Calculated properties

Compound & Case & Functional & Remark & Segregation energy relative to a substitutional site in bulk Rh (negative = favorable segregation) [eV] \\
\hline
aluminum impurity at the CSL Σ9 (114)[1-10] symmetric tilt boundary in fcc rhodium & on a Rh site at a distance of 0.7 Å from the grain boundary plane, 1 solute atom per 1.23 nm² of boundary & r2SCAN & this method missed its lab check & -0.14 \\